Computed values

We ran DFT (r2SCAN) on cesium hydrogen sulfide (space group P2₁/m, #11) (remark: without LO-TO splitting) and found that its highest optical phonon frequency at Γ is 2661 1/cm. We ran optPBE-vdW on CuAg (space group P-3m1, #164) (remark: doubtful) and found that its avg. Fermi velocity vF is 11.72 10⁵ m/s. We ran DFT (LDA) on CsMgAs (space group P4/nmm, #129) and found that its E_form is -0.83 eV atom⁻¹. When VPt (space group P4/mmm) (+3% biaxial strain in the (100) plane) is calculated with HSE12s, the density of states within about 0.2 eV of the Fermi energy is 0.477 states/eV per atom, the avg. Fermi velocity vF is 6.499 10⁵ m/s, the strain-induced change in total energy is 48.14 meV per atom and the mean biaxial stress (tension positive) is 17.57 GPa.